Compound & Symmetry & Case & Theory & Remark & Hf-177 isotropic HFCC [MHz] & ¹⁷⁷Hf dipolar HFC A$_{dip}$ (A∥ = A$_{iso}$ + 2A_dip) [MHz] \\
\hline
monoclinic HfO2 & P21/c & Al on Hf's site next to interstitial Cu, charge +3, spin 1/2, about C1 symmetry, nucleus: Hf with 7 O at 2.01 to 2.31 Å, 2.14 Å from the atom with the most spin & DD-PBE0 on HSE06 geometries & the isotropic part lacks core polarization & -19.7 & -0.73 \\